Relaxed structures from a DFT study of Ni at the Σ7 (111) twist grain boundary in fcc Cu

They can include metastable forms and reference structures, such as a clean host or a free molecule. Learned potentials proposed many of the starting structures, and made any amorphous part.

A periodic cell (Cu272Ni), relaxed in r2SCAN with the first 42 atoms held:
273
Lattice="10.0342 5.7932 0 -10.0342 5.7932 0 0.9193 1.8469 27.0566" pbc="T T T"
Cu -2.649 2.04 0.041
Cu -4.966 2.892 0.038
Cu 1.723 2.892 0.038
Cu -0.711 3.716 0.015
Cu 5.978 3.716 0.015
Cu -7.898 6.226 0.034
Cu -1.209 6.226 0.034
Cu 5.481 6.226 0.034
Cu -5.994 7.833 0.041
Cu 0.696 7.833 0.041
Cu -1.621 8.685 0.038
Cu 2.634 9.509 0.015
Cu -0.296 1.278 0.087
Cu -3.052 4.601 0.088
Cu 3.637 4.601 0.088
Cu -5.489 5.315 0.107
Cu 1.201 5.315 0.107
Cu 7.89 5.315 0.107
Cu -3.64 7.071 0.087
Cu 3.049 7.071 0.087
Cu 0.293 10.394 0.088
Cu 1.228 2.668 24.914
Cu -2.705 5.989 24.91
Cu 3.984 5.988 24.91
Cu -4.551 7.746 24.891
Cu 2.138 7.746 24.891
Cu 8.828 7.746 24.891
Cu -2.117 8.461 24.914
Cu 4.572 8.461 24.914
Cu 0.64 11.782 24.91
Cu 3.565 3.552 24.982
Cu -0.69 4.374 24.962
Cu -5.063 5.232 24.956
Cu 1.626 5.232 24.956
Cu -6.964 6.836 24.963
Cu -0.274 6.836 24.963
Cu 6.415 6.836 24.963
Cu 0.22 9.345 24.982
Cu 6.91 9.345 24.982
Cu -4.034 10.167 24.962
Cu 2.655 10.167 24.962
Cu -1.718 11.024 24.956
Cu 2.635 1.785 2.121
Cu 0.252 2.63 2.113
Cu -2.137 3.433 2.11
Cu 4.553 3.434 2.11
Cu -4.52 4.264 2.136
Cu 2.17 4.264 2.136
Cu -6.937 5.096 2.116
Cu -0.248 5.096 2.116
Cu 6.441 5.096 2.116
Cu -9.313 5.941 2.131
Cu -2.624 5.941 2.131
Cu 4.065 5.941 2.132
Cu -5.02 6.749 2.134
Cu 1.67 6.749 2.135
Cu 8.359 6.749 2.135
Cu -0.71 7.578 2.121
Cu 5.979 7.578 2.121
Cu -3.092 8.423 2.112
Cu 3.597 8.423 2.113
Cu 1.208 9.227 2.11
Cu -1.175 10.057 2.136
Cu 1.203 1.512 4.186
Cu -1.184 2.336 4.183
Cu -3.571 3.159 4.187
Cu 3.118 3.159 4.187
Cu -5.965 3.992 4.186
Cu 0.725 3.993 4.186
Cu -1.668 4.816 4.182
Cu 5.022 4.816 4.183
Cu -4.053 5.646 4.193
Cu 2.636 5.646 4.193
Cu 9.326 5.646 4.193
Cu -6.446 6.47 4.187
Cu 0.244 6.47 4.187
Cu 6.933 6.471 4.188
Cu -2.142 7.306 4.185
Cu 4.547 7.305 4.186
Cu -4.529 8.129 4.183
Cu 2.161 8.129 4.183
Cu -0.227 8.952 4.187
Cu -2.62 9.786 4.185
Cu 1.677 10.61 4.183
Cu -0.231 1.229 6.25
Cu -0.71 3.712 6.248
Cu -7.877 6.193 6.248
Cu -1.188 6.193 6.247
Cu 5.502 6.193 6.248
Cu -3.576 7.023 6.25
Cu -4.055 9.505 6.248
Cu 2.634 9.505 6.25
Cu 1.68 2.883 6.25
Cu -3.099 4.536 6.251
Cu 3.591 4.536 6.251
Cu -5.487 5.365 6.253
Cu 1.203 5.366 6.253
Cu 7.892 5.366 6.251
Cu 3.114 7.023 6.25
Cu -5.964 7.847 6.251
Cu 0.725 7.847 6.252
Cu 7.415 7.847 6.252
Cu -1.665 8.676 6.25
Cu 5.024 8.676 6.25
Cu 0.246 10.329 6.25
Cu 0.241 2.607 8.313
Cu -2.146 3.43 8.317
Cu 4.544 3.429 8.317
Cu -4.533 4.253 8.316
Cu 2.157 4.253 8.315
Cu -6.919 5.088 8.314
Cu -0.23 5.088 8.312
Cu 6.461 5.088 8.312
Cu -2.622 5.913 8.308
Cu 4.068 5.913 8.309
Cu -5.007 6.742 8.317
Cu 1.683 6.742 8.319
Cu 8.372 6.742 8.317
Cu -7.399 7.566 8.315
Cu -0.71 7.566 8.314
Cu 5.98 7.566 8.315
Cu -3.104 8.399 8.314
Cu 3.586 8.399 8.315
Cu 1.199 9.222 8.318
Cu -1.188 10.046 8.314
Cu 0.723 11.706 8.307
Cu 1.19 1.502 10.362
Cu -1.194 2.331 10.39
Cu -3.583 3.136 10.388
Cu 3.107 3.136 10.389
Cu 0.724 3.982 10.378
Cu -1.656 4.809 10.366
Cu 5.034 4.809 10.366
Cu -4.051 5.617 10.369
Cu 2.64 5.617 10.37
Cu -6.426 6.462 10.383
Cu 0.264 6.463 10.382
Cu 6.952 6.463 10.382
Cu -2.154 7.294 10.364
Cu 4.535 7.295 10.365
Cu -4.538 8.123 10.39
Cu 2.153 8.124 10.394
Cu -0.238 8.928 10.387
Cu -2.62 9.773 10.379
Cu 4.068 9.774 10.382
Cu 1.689 10.602 10.367
Cu -0.706 11.41 10.368
Cu -3.035 4.487 12.417
Cu 3.656 4.487 12.419
Cu -7.873 6.242 12.388
Cu -1.181 6.242 12.39
Cu 5.508 6.242 12.391
Cu -3.619 6.954 12.411
Cu 3.073 6.953 12.417
Cu 9.758 6.954 12.41
Cu 0.31 10.28 12.417
Cu 1.632 2.874 12.459
Cu -0.683 3.722 12.457
Cu -5.466 5.332 12.473
Cu 1.225 5.335 12.466
Cu 7.913 5.333 12.465
Cu -5.966 7.842 12.484
Cu 0.725 7.845 12.486
Cu 7.412 7.844 12.483
Cu -1.712 8.667 12.462
Cu 4.977 8.668 12.461
Cu -4.027 9.514 12.458
Cu 2.661 9.516 12.464
Cu 0.268 1.645 14.647
Cu 2.631 2.397 14.602
Cu -1.746 3.255 14.591
Cu 0.689 4.078 14.573
Cu -3.666 4.958 14.639
Cu 3.025 4.965 14.639
Cu -5.508 6.582 14.597
Cu 1.179 6.582 14.594
Cu 7.873 6.582 14.593
Cu -3.078 7.439 14.649
Cu -0.711 8.191 14.603
Cu 5.975 8.187 14.601
Cu 1.61 9.046 14.605
Cu -5.09 9.05 14.592
Cu -2.654 9.872 14.574
Cu 4.03 9.866 14.587
Cu -0.314 10.754 14.639
Cu -1.236 5.678 14.667
Cu 5.453 5.681 14.668
Cu 3.604 7.446 14.66
Cu 2.112 11.472 14.665
Cu -0.272 2.999 16.67
Cu 2.119 3.805 16.666
Cu -2.193 4.63 16.693
Cu 4.498 4.633 16.694
Cu -6.464 5.451 16.675
Cu 0.229 5.466 16.673
Cu 6.915 5.466 16.675
Cu -4.084 6.305 16.688
Cu 2.608 6.32 16.687
Cu 9.298 6.305 16.687
Cu -8.377 7.116 16.692
Cu -1.686 7.119 16.693
Cu 4.991 7.125 16.693
Cu -5.997 7.943 16.68
Cu 7.381 7.946 16.678
Cu 0.704 7.951 16.68
Cu -3.617 8.793 16.671
Ni 3.074 8.791 16.673
Cu -1.224 9.596 16.668
Cu 5.452 9.59 16.667
Cu 1.165 10.417 16.694
Cu 1.17 2.711 18.739
Cu -3.135 3.534 18.746
Cu 3.556 3.533 18.747
Cu -0.739 4.368 18.743
Cu 5.949 4.367 18.744
Cu -5.035 5.193 18.742
Cu 1.655 5.195 18.74
Cu -2.65 6.02 18.75
Cu -6.948 6.844 18.745
Cu -0.258 6.848 18.746
Cu 6.427 6.846 18.745
Cu -4.562 7.679 18.743
Cu 2.131 7.686 18.733
Cu 8.816 7.68 18.742
Cu -2.175 8.506 18.741
Cu 4.506 8.506 18.731
Cu 0.211 9.328 18.748
Cu 2.608 10.155 18.735
Cu -1.692 10.987 18.741
Cu 0.695 11.812 18.749
Cu 4.038 6.019 18.75
Cu -1.697 3.262 20.809
Cu 0.698 4.095 20.806
Cu -3.605 4.918 20.813
Cu 3.085 4.917 20.813
Cu -1.217 5.742 20.811
Cu 5.471 5.742 20.811
Cu -5.521 6.576 20.807
Cu 1.17 6.578 20.804
Cu 7.857 6.577 20.807
Cu -3.129 7.402 20.805
Cu 3.559 7.402 20.801
Cu 10.249 7.402 20.803
Cu -7.434 8.228 20.812
Cu -0.744 8.23 20.812
Cu 5.943 8.23 20.809
Cu -5.042 9.054 20.811
Cu 1.648 9.055 20.807
Cu -2.648 9.888 20.808
Cu 4.042 9.888 20.804
Cu -0.261 10.711 20.813
Cu 2.127 11.533 20.808
Cu -0.247 2.998 22.861
Cu 2.135 3.828 22.887
Cu -2.165 4.631 22.884
Cu 4.525 4.631 22.885
Cu 0.217 5.476 22.875
Cu 6.906 5.477 22.875
Cu -4.092 6.306 22.863
Cu 2.598 6.306 22.862
Cu -8.387 7.114 22.866
Cu -1.696 7.115 22.867
Cu 4.992 7.115 22.867
Cu -6.01 7.958 22.88
Cu 0.68 7.958 22.88
Cu 7.369 7.959 22.88
Cu -3.592 8.791 22.861
Cu 3.097 8.791 22.86
Cu -1.21 9.621 22.888
Cu 5.479 9.621 22.887
Cu 1.18 10.424 22.884
Cu 3.561 11.269 22.875
Cu -0.748 12.099 22.862

A periodic cell (Cu272Ni), relaxed in r2SCAN with the first 42 atoms held:
273
Lattice="10.0342 5.7932 0 -10.0342 5.7932 0 0.9193 1.8469 27.0566" pbc="T T T"
Cu -2.649 2.04 0.041
Cu -4.966 2.892 0.038
Cu 1.723 2.892 0.038
Cu -0.711 3.716 0.015
Cu 5.978 3.716 0.015
Cu -7.898 6.226 0.034
Cu -1.209 6.226 0.034
Cu 5.481 6.226 0.034
Cu -5.994 7.833 0.041
Cu 0.696 7.833 0.041
Cu -1.621 8.685 0.038
Cu 2.634 9.509 0.015
Cu -0.296 1.278 0.087
Cu -3.052 4.601 0.088
Cu 3.637 4.601 0.088
Cu -5.489 5.315 0.107
Cu 1.201 5.315 0.107
Cu 7.89 5.315 0.107
Cu -3.64 7.071 0.087
Cu 3.049 7.071 0.087
Cu 0.293 10.394 0.088
Cu 1.228 2.668 24.914
Cu -2.705 5.989 24.91
Cu 3.984 5.988 24.91
Cu -4.551 7.746 24.891
Cu 2.138 7.746 24.891
Cu 8.828 7.746 24.891
Cu -2.117 8.461 24.914
Cu 4.572 8.461 24.914
Cu 0.64 11.782 24.91
Cu 3.565 3.552 24.982
Cu -0.69 4.374 24.962
Cu -5.063 5.232 24.956
Cu 1.626 5.232 24.956
Cu -6.964 6.836 24.963
Cu -0.274 6.836 24.963
Cu 6.415 6.836 24.963
Cu 0.22 9.345 24.982
Cu 6.91 9.345 24.982
Cu -4.034 10.167 24.962
Cu 2.655 10.167 24.962
Cu -1.718 11.024 24.956
Cu 2.635 1.784 2.121
Cu 0.252 2.63 2.112
Cu -2.137 3.433 2.11
Cu 4.553 3.433 2.11
Cu -4.52 4.264 2.135
Cu 2.17 4.263 2.136
Cu -6.938 5.096 2.117
Cu -0.249 5.095 2.117
Cu 6.441 5.095 2.116
Cu -9.313 5.941 2.131
Cu -2.625 5.94 2.131
Cu 4.065 5.941 2.131
Cu -5.02 6.748 2.135
Cu 1.67 6.748 2.135
Cu 8.359 6.748 2.134
Cu -0.71 7.578 2.121
Cu 5.979 7.578 2.12
Cu -3.093 8.423 2.112
Cu 3.597 8.423 2.112
Cu 1.208 9.227 2.11
Cu -1.175 10.057 2.135
Cu 1.202 1.512 4.185
Cu -1.184 2.335 4.183
Cu -3.572 3.158 4.186
Cu 3.118 3.158 4.187
Cu -5.966 3.993 4.186
Cu 0.725 3.992 4.185
Cu -1.668 4.816 4.183
Cu 5.021 4.816 4.181
Cu -4.054 5.645 4.193
Cu 2.636 5.645 4.193
Cu 9.325 5.645 4.191
Cu -6.446 6.47 4.188
Cu 0.243 6.47 4.188
Cu 6.933 6.47 4.186
Cu -2.143 7.305 4.185
Cu 4.547 7.306 4.185
Cu -4.529 8.128 4.183
Cu 2.16 8.129 4.183
Cu -0.227 8.952 4.187
Cu -2.621 9.785 4.185
Cu 1.676 10.61 4.183
Cu -0.231 1.228 6.248
Cu -0.71 3.71 6.248
Cu -3.099 4.535 6.249
Cu 3.59 4.536 6.249
Cu -7.878 6.193 6.249
Cu -1.189 6.192 6.247
Cu 5.501 6.193 6.245
Cu 3.113 7.023 6.249
Cu 7.414 7.846 6.249
Cu -1.666 8.674 6.249
Cu 5.024 8.676 6.249
Cu -4.056 9.504 6.247
Cu 0.245 10.329 6.249
Cu 1.681 2.881 6.252
Cu -5.488 5.365 6.254
Cu 1.203 5.365 6.252
Cu 7.891 5.364 6.25
Cu -3.579 7.021 6.252
Cu -5.965 7.846 6.253
Cu 0.724 7.847 6.251
Cu 2.634 9.507 6.251
Cu 0.242 2.603 8.312
Cu -2.146 3.428 8.315
Cu 4.543 3.429 8.314
Cu 2.157 4.25 8.314
Cu -4.532 4.253 8.312
Cu -6.917 5.094 8.32
Cu -0.23 5.087 8.311
Cu 6.459 5.088 8.31
Cu -2.624 5.912 8.307
Cu 4.067 5.912 8.306
Cu -5.013 6.741 8.324
Cu 1.682 6.742 8.316
Cu 8.372 6.74 8.315
Cu -7.395 7.559 8.323
Cu -0.711 7.565 8.313
Cu 5.98 7.566 8.312
Cu -3.106 8.399 8.312
Cu 3.587 8.401 8.312
Cu 1.199 9.224 8.316
Cu -1.188 10.045 8.312
Cu 0.722 11.704 8.305
Cu 1.201 1.497 10.36
Cu -1.19 2.329 10.387
Cu -3.584 3.137 10.384
Cu 3.109 3.123 10.385
Cu 0.725 3.979 10.377
Cu -1.659 4.81 10.364
Cu 5.033 4.808 10.362
Cu -4.063 5.622 10.366
Cu 2.639 5.613 10.366
Ni -6.427 6.463 10.377
Cu 0.263 6.462 10.381
Cu 6.953 6.463 10.379
Cu -2.157 7.295 10.362
Cu 4.534 7.297 10.361
Cu -4.547 8.116 10.386
Cu 2.152 8.125 10.388
Cu -0.236 8.93 10.386
Cu -2.623 9.772 10.376
Cu 4.066 9.785 10.375
Cu 1.698 10.61 10.363
Cu -0.704 11.409 10.365
Cu -3.037 4.49 12.412
Cu 3.653 4.483 12.412
Cu -5.474 5.34 12.449
Cu -7.862 6.24 12.376
Cu -1.184 6.243 12.388
Cu 5.507 6.242 12.386
Cu -3.621 6.956 12.409
Cu 3.07 6.953 12.406
Cu 9.763 6.953 12.406
Cu 0.313 10.281 12.412
Cu 1.63 2.873 12.457
Cu -0.685 3.722 12.455
Cu 1.223 5.333 12.464
Cu 7.914 5.333 12.463
Cu -5.969 7.837 12.466
Cu 0.724 7.843 12.481
Cu 7.414 7.845 12.48
Cu -1.712 8.668 12.457
Cu 4.977 8.671 12.455
Cu -4.029 9.514 12.452
Cu 2.661 9.512 12.455
Cu 0.265 1.644 14.645
Cu 2.63 2.395 14.597
Cu -1.746 3.254 14.589
Cu 0.689 4.075 14.57
Cu -3.663 4.96 14.634
Cu 3.026 4.96 14.633
Cu -5.508 6.581 14.584
Cu 1.181 6.581 14.591
Cu 7.87 6.582 14.591
Cu -3.078 7.436 14.646
Cu 3.61 7.439 14.644
Cu -0.715 8.187 14.6
Cu 5.974 8.188 14.597
Cu -5.092 9.046 14.584
Cu 1.599 9.048 14.588
Cu -2.657 9.869 14.57
Cu 4.035 9.871 14.567
Cu -0.32 10.753 14.632
Cu -1.234 5.676 14.665
Cu 5.455 5.677 14.664
Cu 2.107 11.471 14.657
Cu -0.272 2.998 16.669
Cu 2.118 3.801 16.665
Cu -2.191 4.63 16.692
Cu 4.5 4.629 16.691
Cu -6.463 5.464 16.667
Cu 0.228 5.462 16.672
Cu 6.917 5.462 16.672
Cu -4.085 6.306 16.683
Cu 2.606 6.306 16.684
Cu 9.294 6.306 16.684
Cu -8.379 7.116 16.689
Cu -1.689 7.116 16.692
Cu 4.999 7.117 16.69
Cu -5.997 7.944 16.674
Cu 0.693 7.945 16.677
Cu 7.381 7.945 16.676
Cu -3.617 8.792 16.668
Cu 3.073 8.792 16.668
Cu -1.226 9.594 16.663
Cu 5.463 9.594 16.664
Cu 1.154 10.424 16.69
Cu 1.169 2.711 18.739
Cu -3.134 3.534 18.747
Cu 3.556 3.533 18.744
Cu -0.74 4.367 18.743
Cu 5.95 4.367 18.743
Cu -5.037 5.192 18.738
Cu 1.653 5.192 18.74
Cu -2.652 6.02 18.749
Cu 4.038 6.02 18.749
Cu -6.95 6.845 18.744
Cu -0.26 6.845 18.745
Cu 6.429 6.845 18.745
Cu -4.563 7.68 18.74
Cu 2.127 7.679 18.741
Cu 8.816 7.68 18.741
Cu -2.176 8.505 18.739
Cu 4.513 8.504 18.739
Cu 0.211 9.327 18.746
Cu 2.605 10.161 18.741
Cu -1.692 10.985 18.74
Cu 0.693 11.813 18.748
Cu -1.698 3.261 20.811
Cu 0.697 4.095 20.806
Cu -3.606 4.917 20.813
Cu 3.084 4.917 20.812
Cu -1.219 5.742 20.811
Cu 5.471 5.742 20.811
Cu -5.521 6.576 20.806
Cu 1.168 6.576 20.807
Cu 7.857 6.576 20.807
Cu -3.13 7.402 20.803
Cu 3.559 7.402 20.804
Cu 10.248 7.402 20.803
Cu -7.434 8.229 20.811
Cu -0.745 8.229 20.812
Cu 5.944 8.229 20.812
Cu -5.042 9.054 20.81
Cu 1.647 9.055 20.809
Cu -2.648 9.888 20.807
Cu 4.042 9.888 20.806
Cu -0.261 10.71 20.813
Cu 2.126 11.535 20.81
Cu -0.247 2.998 22.861
Cu 2.134 3.828 22.887
Cu -2.165 4.631 22.885
Cu 4.524 4.631 22.884
Cu 0.216 5.476 22.876
Cu 6.906 5.476 22.876
Cu -4.092 6.306 22.862
Cu 2.597 6.305 22.862
Cu -8.387 7.114 22.866
Cu -1.697 7.114 22.867
Cu 4.992 7.114 22.867
Cu -6.01 7.958 22.88
Cu 0.679 7.958 22.881
Cu 7.369 7.958 22.881
Cu -3.592 8.791 22.861
Cu 3.097 8.791 22.861
Cu -1.21 9.621 22.887
Cu 5.479 9.621 22.887
Cu 1.18 10.424 22.884
Cu 3.561 11.27 22.875
Cu -0.748 12.099 22.863

A periodic cell (Cu272Ni), relaxed in r2SCAN with the first 42 atoms held:
273
Lattice="10.0342 5.7932 0 -10.0342 5.7932 0 0.9193 1.8469 27.0566" pbc="T T T"
Cu -2.649 2.04 0.041
Cu -4.966 2.892 0.038
Cu 1.723 2.892 0.038
Cu -0.711 3.716 0.015
Cu 5.978 3.716 0.015
Cu -7.898 6.226 0.034
Cu -1.209 6.226 0.034
Cu 5.481 6.226 0.034
Cu -5.994 7.833 0.041
Cu 0.696 7.833 0.041
Cu -1.621 8.685 0.038
Cu 2.634 9.509 0.015
Cu -0.296 1.278 0.087
Cu -3.052 4.601 0.088
Cu 3.637 4.601 0.088
Cu -5.489 5.315 0.107
Cu 1.201 5.315 0.107
Cu 7.89 5.315 0.107
Cu -3.64 7.071 0.087
Cu 3.049 7.071 0.087
Cu 0.293 10.394 0.088
Cu 1.228 2.668 24.914
Cu -2.705 5.989 24.91
Cu 3.984 5.988 24.91
Cu -4.551 7.746 24.891
Cu 2.138 7.746 24.891
Cu 8.828 7.746 24.891
Cu -2.117 8.461 24.914
Cu 4.572 8.461 24.914
Cu 0.64 11.782 24.91
Cu 3.565 3.552 24.982
Cu -0.69 4.374 24.962
Cu -5.063 5.232 24.956
Cu 1.626 5.232 24.956
Cu -6.964 6.836 24.963
Cu -0.274 6.836 24.963
Cu 6.415 6.836 24.963
Cu 0.22 9.345 24.982
Cu 6.91 9.345 24.982
Cu -4.034 10.167 24.962
Cu 2.655 10.167 24.962
Cu -1.718 11.024 24.956
Cu 2.634 1.785 2.121
Cu 0.251 2.63 2.112
Cu -2.138 3.434 2.11
Cu 4.552 3.433 2.11
Cu -4.521 4.264 2.136
Cu 2.169 4.264 2.136
Cu -6.939 5.096 2.116
Cu -0.249 5.096 2.117
Cu 6.44 5.096 2.117
Cu -9.315 5.941 2.131
Cu -2.625 5.94 2.131
Cu 4.064 5.941 2.132
Cu -5.021 6.749 2.135
Cu 1.669 6.748 2.135
Cu 8.358 6.748 2.134
Cu -0.711 7.578 2.121
Cu 5.978 7.578 2.121
Cu -3.093 8.423 2.113
Cu 3.596 8.423 2.112
Cu 1.207 9.227 2.11
Cu -1.176 10.057 2.135
Cu 1.2 1.512 4.185
Cu -1.186 2.335 4.183
Cu -3.573 3.159 4.187
Cu 3.116 3.159 4.187
Cu -5.967 3.993 4.186
Cu 0.722 3.993 4.186
Cu -1.67 4.816 4.183
Cu 5.019 4.816 4.182
Cu -4.055 5.646 4.193
Cu 2.634 5.645 4.193
Cu 9.324 5.646 4.192
Cu -6.448 6.47 4.188
Cu 0.242 6.47 4.188
Cu 6.931 6.47 4.188
Cu -2.144 7.305 4.186
Cu 4.545 7.306 4.186
Cu -4.531 8.129 4.184
Cu 2.158 8.129 4.183
Cu -0.229 8.952 4.186
Cu -2.622 9.786 4.185
Cu 1.675 10.61 4.182
Cu -0.234 1.229 6.249
Cu 1.676 2.882 6.25
Cu -0.714 3.711 6.249
Cu -7.881 6.193 6.248
Cu -1.191 6.193 6.248
Cu 5.498 6.193 6.247
Cu 3.11 7.023 6.25
Cu -1.668 8.675 6.25
Cu -4.058 9.505 6.249
Cu 2.631 9.505 6.249
Cu 0.243 10.329 6.249
Cu -3.102 4.536 6.251
Cu 3.587 4.536 6.251
Cu -5.49 5.365 6.253
Cu 1.199 5.366 6.253
Cu 7.889 5.366 6.252
Cu -3.579 7.022 6.251
Cu -5.967 7.847 6.252
Cu 0.722 7.847 6.251
Cu 7.412 7.847 6.252
Cu 5.021 8.676 6.251
Cu 0.237 2.606 8.313
Cu -2.15 3.43 8.318
Cu 4.539 3.429 8.317
Cu -4.537 4.254 8.317
Cu 2.152 4.253 8.314
Cu -6.923 5.088 8.312
Cu -0.234 5.088 8.313
Cu 6.456 5.089 8.312
Cu -2.626 5.913 8.309
Cu 4.064 5.913 8.307
Cu -5.011 6.742 8.319
Cu 1.679 6.742 8.317
Cu 8.368 6.742 8.318
Cu -7.403 7.565 8.314
Cu -0.714 7.565 8.315
Cu 5.976 7.566 8.314
Cu -3.108 8.399 8.314
Cu 3.582 8.4 8.313
Cu 1.194 9.223 8.317
Cu -1.192 10.046 8.313
Cu 0.718 11.706 8.307
Cu 1.185 1.501 10.364
Cu -1.199 2.331 10.391
Cu -3.588 3.136 10.389
Cu 3.101 3.135 10.387
Cu 0.719 3.98 10.38
Cu -1.662 4.809 10.368
Cu 5.028 4.809 10.364
Cu -4.055 5.618 10.374
Cu 2.634 5.617 10.368
Cu -6.431 6.463 10.383
Cu 0.258 6.462 10.382
Cu 6.947 6.463 10.384
Cu -2.161 7.295 10.365
Cu 4.529 7.295 10.363
Cu -4.543 8.124 10.392
Cu 2.146 8.125 10.39
Cu -0.244 8.928 10.388
Cu -2.625 9.775 10.378
Cu 4.064 9.775 10.38
Cu 1.684 10.603 10.365
Cu -0.711 11.41 10.368
Cu -3.043 4.485 12.423
Cu 3.648 4.485 12.415
Cu -7.879 6.242 12.391
Cu -1.189 6.242 12.389
Cu 5.498 6.242 12.389
Cu -3.624 6.957 12.418
Cu 3.062 6.954 12.411
Cu 9.752 6.955 12.411
Cu 0.304 10.28 12.414
Cu 1.627 2.873 12.462
Cu -0.689 3.724 12.459
Cu -5.472 5.336 12.47
Cu 1.218 5.333 12.466
Cu 7.907 5.334 12.467
Cu -5.971 7.842 12.486
Cu 0.718 7.844 12.484
Cu 7.407 7.844 12.486
Cu -1.719 8.667 12.463
Cu 4.971 8.668 12.461
Cu -4.034 9.518 12.456
Cu 2.657 9.517 12.459
Cu 0.272 1.642 14.647
Cu 2.637 2.395 14.603
Cu -1.742 3.255 14.593
Cu 0.695 4.075 14.574
Cu 3.033 4.962 14.639
Cu -5.493 6.584 14.605
Cu 1.188 6.582 14.593
Cu 7.876 6.582 14.595
Cu 3.616 7.438 14.646
Cu -0.714 8.184 14.602
Cu 5.978 8.193 14.602
Cu -5.086 9.05 14.592
Cu 1.601 9.047 14.592
Cu -2.653 9.865 14.575
Cu 4.039 9.87 14.574
Cu -0.314 10.752 14.639
Cu -3.657 4.968 14.652
Cu -1.225 5.675 14.665
Cu 5.463 5.678 14.667
Cu -3.08 7.428 14.662
Cu 2.121 11.469 14.668
Cu -0.27 3 16.67
Cu 2.125 3.799 16.666
Cu -2.194 4.638 16.693
Cu 4.505 4.629 16.693
Cu -6.446 5.469 16.674
Cu 0.232 5.463 16.674
Cu 6.921 5.459 16.675
Ni -4.08 6.306 16.69
Cu 2.61 6.307 16.686
Cu 9.298 6.306 16.688
Cu -8.373 7.116 16.694
Cu -1.696 7.111 16.694
Cu 5.005 7.12 16.692
Cu -5.983 7.937 16.679
Cu 0.693 7.944 16.679
Cu 7.384 7.947 16.68
Cu -3.615 8.778 16.673
Cu 3.077 8.794 16.669
Cu -1.224 9.591 16.667
Cu 5.469 9.607 16.668
Cu 1.161 10.424 16.694
Cu 1.171 2.712 18.74
Cu -3.131 3.532 18.747
Cu 3.56 3.531 18.746
Cu -0.739 4.367 18.742
Cu 5.954 4.364 18.743
Cu -5.03 5.197 18.732
Cu 1.656 5.192 18.74
Cu -2.656 6.02 18.74
Cu 4.042 6.019 18.749
Cu -6.947 6.846 18.748
Cu -0.259 6.845 18.746
Cu 6.432 6.844 18.746
Cu -4.557 7.673 18.735
Cu 2.13 7.68 18.742
Cu 8.818 7.679 18.743
Cu -2.172 8.503 18.741
Cu 4.517 8.506 18.739
Cu 0.215 9.326 18.747
Cu 2.609 10.162 18.742
Cu -1.688 10.984 18.742
Cu 0.697 11.813 18.75
Cu -1.696 3.262 20.81
Cu 0.698 4.095 20.806
Cu -3.604 4.917 20.811
Cu 3.086 4.916 20.813
Cu -1.219 5.742 20.808
Cu 5.473 5.74 20.811
Cu -5.519 6.575 20.805
Cu 1.17 6.576 20.806
Cu 7.86 6.575 20.808
Cu -3.128 7.401 20.801
Cu 3.562 7.401 20.803
Cu 10.25 7.402 20.804
Cu -7.433 8.229 20.812
Cu -0.743 8.229 20.812
Cu 5.947 8.228 20.812
Cu -5.04 9.052 20.808
Cu 1.65 9.055 20.81
Cu -2.646 9.886 20.807
Cu 4.045 9.889 20.803
Cu -0.258 10.71 20.815
Cu 2.129 11.534 20.811
Cu -0.247 2.998 22.861
Cu 2.135 3.827 22.887
Cu -2.164 4.631 22.884
Cu 4.525 4.63 22.885
Cu 0.217 5.476 22.875
Cu 6.907 5.475 22.876
Cu -4.091 6.305 22.862
Cu 2.598 6.305 22.862
Cu -8.386 7.114 22.867
Cu -1.696 7.114 22.866
Cu 4.993 7.114 22.866
Cu -6.009 7.958 22.88
Cu 0.68 7.958 22.88
Cu 7.37 7.958 22.881
Cu -3.591 8.79 22.86
Cu 3.099 8.791 22.86
Cu -1.209 9.62 22.888
Cu 5.481 9.62 22.887
Cu 1.181 10.424 22.885
Cu 3.562 11.269 22.875
Cu -0.747 12.099 22.863
